Simulation summary

| crystal | space group | method | calculated band gap [eV] |
|---|---|---|---|
| pyrochlore Y2Hf2O7 | Fd-3m | HSE06 hybrid DFT | 4.81 |